Calculated properties

the Ni-Cu compound Ni<sub>3</sub>Cu<sub>13</sub> [Im-3m] was studied in r2SCAN, where its calculated density equals 9.28 g/cm³, its ΔE vs. competing phases equals 18 meV per atom, its cohesion energy equals 4.02 eV/atom and its density of states at the Fermi level equals 0.39 per eV per atom.
Ti<sub>3</sub>AlO (titanium aluminum oxide) [Cmcm] was studied in r2SCAN, where its calculated density equals 4.52 g/cm³, its ΔE vs. competing phases equals 2 meV per atom, its cohesion energy equals 5.48 eV/atom and its density of states at the Fermi level equals 0.57 per eV per atom.
Within r2SCAN, the Hf-Co-Ga compound HfCoGa<sub>2</sub> [I4mm] is found to have a calculated density of 10.54 g/cm³, a ΔE vs. competing phases of -27 meV per atom, a cohesion energy of 4.67 eV/atom and a density of states at the Fermi level of 0.41 per eV per atom.
GaAlSb2 [I-42d] was studied in r2SCAN+rVV10, where its calculated density equals 4.90 g/cm³, its ΔE vs. competing phases equals 3 meV per atom and its cohesion energy equals 3.31 eV/atom.